r2SCAN meta-GGA gives oxygen vacancy with incorporated nitrogen near the interface between amorphous Hf0.5Zr0.5O2 and the amorphous SiO2 beneath it (1.2 Å into the amorphous Hf0.5Zr0.5O2 from interface 1) (remark: one site in one model; a metastable level in HSE06; the same calculation in HSE06 missed its lab check) a (0/-1) charge transition level above the a-Hf0.5Zr0.5O2 VBM of 1.27 eV.